Calculated properties

Crystal; System; Functional; Remark; ⁶³Cu anisotropic hyperfine constant b (A∥ = a + 2b) [MHz]
monoclinic hafnia; Ba–Cu complex (Ba_Hf–Cuᵢ), charge 0, spin 1/2, about C1 symmetry, nucleus: Cu with 4 O at 1.90 to 1.93 Å and 2 Hf at 2.55 to 2.56 Å, part of the defect and with the most spin; r2SCAN on HSE06 geometries; "transition-metal guests' couplings missed their lab check; the orbital term is left out, and may be large"; -222